{"compound": "In5N3P2", "space_group": "R3m", "method": "vdW-DF-cx", "electronic density of states near the Fermi level (within about 0.4 eV) [states/eV per atom]": 0.088}
{"compound": "triclinic Nb2MoSe6", "space_group": "P-1", "system": "neutral point defect Nb_Mo, 36-site supercell", "method": "r²SCAN+D3(BJ)", "electronic density of states near the Fermi level (within about 0.4 eV) [states/eV per atom]": 0.336}